1. gallium(III) nitride (GaN), complex of Fe substituting for Ga and O substituting for N, charge +1, spin 5/2, about Cs symmetry, nucleus: Ga with 4 N at 1.94 to 1.96 Å, 3.18 Å from the atom with the most spin, mean of 2 alike: r2SCAN on HSE06 geometries (remark: the isotropic part lacks core polarization; in a test radical the isotropic part was over 25% off the all-electron value) isotropic hyperfine parameter a(⁶⁹Ga) 7.48 MHz, b(⁶⁹Ga) (axial hf term, A∥ = a + 2b) 1.26 MHz